DFT results

Formula  Symmetry  Case  Method  Remark  Result
Y2Pd3ZnSi4  P-4m2  -  HISS  -  density of states within about 0.4 eV of the Fermi level 0.267 states/eV per atom
Zr2N2S  P-3m1  (11-20) surface, 7.2 Å film  PET-OMat-S (machine-learned potential)  -  surface energy 1.46 J/m²
LaPdBi2  C2/m  -  GGA-PBEsol  -  lattice constant a 6.617 Å; lattice constant b 6.617 Å; lattice constant c 10.16 Å
La2Cu4GeSbP2  I212121  -  GGA-PBEsol  -  volume 17.7 Å³ per atom
ScZr2Co  Pnma  (100) surface, 12.3 Å film  LDA  -  work function 3.72 eV
TiGeTe4  -  neutral antisite Te on the Ti sublattice in a sheet, simulation box of 36 atoms  r²SCAN  doubtful  ionization energy 4.70 eV
Ba2Au4AgZn3  C222  Sr incorporated on the Ba sublattice, substituted fraction x = 1/6  r²SCAN  -  lattice constant a 6.644 Å; lattice constant b 6.711 Å; lattice constant c 10.28 Å; mean distance from the doped site to its 18 nearest neighbours 3.542 Å; change in volume per atom -0.994 %
Al5P4As  Cm  -  MACE-MPA-0 (machine-learned potential)  -  shear modulus (Hill average) 43.18 GPa; Young's modulus (Hill average) 112.5 GPa; Poisson's ratio (Hill average) 0.303; Vickers hardness (empirical estimate) 6.520 GPa; longitudinal speed of sound in a polycrystal 7.631 km/s; transverse speed of sound in a polycrystal 4.059 km/s
Y5SbBi4(100) slab  Immm  8.8 Å thick film  SG4  -  work function 3.75 eV
VCrFe(100) slab  P4/nmm  7.1 Å thick film  PET-OMat-S (machine-learned potential)  -  surface energy 3.05 J/m²
Y2PdAg  P4/mmm  -  HISS  -  computed band gap 0.00 eV
Mg2Y2Cu  C2/c  neutral antisite Cu on the Y sublattice, relative to the pure elements, supercell of 30 atoms  AM05  doubtful: it includes the strain energy of another functional's geometry  formation energy 1.21 eV
HfSSe  -  neutral S vacancy in a sheet, simulation box of 36 atoms  HSE06  doubtful: the k-mesh, or the interpolation on it, may be too coarse  electron affinity 4.75 eV
Na2LiRhH6(110) slab  Fm-3m  5.1 Å thick film  GGA-PBEsol  -  surface energy 0.54 J/m²
Co2PtAl4  C2/m  -  r²SCAN  -  lattice constant a 7.068 Å; lattice constant b 4.079 Å; lattice constant c 6.923 Å; density 7.447 g/cm³; mean distance to the nearest neighbour 2.425 Å; mean distance from Pt to its 11 nearest neighbours 2.646 Å
Fe4Ge  -  (110) surface slab, thickness ~9 Å, Mo replacing the outermost Fe atoms  GGA-PBEsol  -  work function 4.33 eV